Simulation summary

We ran DFT-HSE06 on Ni(NH$_2$SO$_3$)$_2$·4H$_2$O (space group P$\bar{1}$, triclinic) and found that its theoretical bandgap is 5.92 eV. When In$_3$CuSi$_2$ (space group Pca2$_1$, orthorhombic) is calculated with DFT-r2SCAN, the theoretical bandgap is 0.00 eV. When Mo$_3$O$_5$ (space group Pnma, orthorhombic) (treated as non-magnetic) is calculated with DFT-r2SCAN, the theoretical bandgap is 0.34 eV. We ran r2SCAN+rVV10 on SnTi$_6$Pb$_5$O$_{18}$ (space group P4mm, tetragonal) and found that its theoretical bandgap is 1.25 eV. When Mn$_2$Y$_2$O$_3$Se$_2$ (space group I4/mmm, tetragonal) is calculated with DFT-HSE06, the theoretical bandgap is 2.29 eV. We ran DFT-r2SCAN on Sc$_3$VCr$_2$CH (space group Fd$\bar{3}$m, cubic) and found that its theoretical bandgap is 0.00 eV. We ran DFT-r2SCAN on Cu$_4$MgCa (space group F$\bar{4}$3m, cubic) and found that its theoretical bandgap is 0.00 eV. When ilmenite-type ZnGeO3 (space group R-3) is calculated with DFT-r2SCAN, the theoretical bandgap is 3.19 eV.